Calculations on N substituting for C (site 4 of 6) in Sn2Si5C6Ge [R3m] (1 in 18) with BEEF-vdW (remark: doubtful: it includes the strain energy of another functional's geometry) yield a substitution energy of 0.50 eV.
With r2SCAN, we obtain for a chlorine-for-oxygen substitution (Cl(O)) (next to 3 Ir) in Ir3TiO8 [R-3] (on 1 of 16 sublattice sites) a substitution energy of 2.87 eV.
Calculations on a chromium-for-manganese substitution (Cr(Mn)) in Cu2Sb-type AlMnGe [P4/nmm] (on 1 of 8 sublattice sites) with LDA (remark: doubtful: it includes the strain energy of another functional's geometry) yield a substitution energy of 0.13 eV.
With vdW-DF2, we obtain for a phosphorus-for-arsenic substitution (P(As)) in K3BAs2 [C2/c] (on 1 of 8 sublattice sites) (remark: doubtful: it includes the strain energy of another functional's geometry) a substitution energy of -0.35 eV.
With r²SCAN+rVV10, we obtain for a mercury-for-zinc substitution (Hg(Zn)) in stannite ZnCu2SiTe4 [I-42m] (on 1 of 4 sublattice sites) a substitution energy of 0.70 eV.
With r2SCAN, we obtain for Cl substituting for S in 2H-NbS2 [P63/mmc] (1 in 16) (remark: doubtful: it includes the strain energy of another functional's geometry) a substitution energy of -0.95 eV.
Calculations on Fe substituting for Mn in Cd2MnHgTe4 [Pmm2] (1 in 4) with r2SCAN yield a substitution energy of 1.36 eV.
Calculations on a lutetium-for-barium substitution (Lu(Ba)) in RuBa2N2 [I4/mmm] (on 1 of 10 sublattice sites) with PET-MAD-S 1.6 (machine-learned potential) yield a substitution energy of -0.63 eV.